Simulation summary

Task: estimate the HSE result for Zr_Hf in monoclinic hafnium oxide (P2_1/c, no. 14).
Answer: distance from the Zr atom to its nearest neighbour, O (charge 0) 2.04 Å, displacement of the Zr atom from the lattice site (charge 0) 0.01 Å, distance from the Zr atom to its nearest neighbour, O (charge -1) 2.10 Å and displacement of the Zr atom from the lattice site (charge -1) 0.08 Å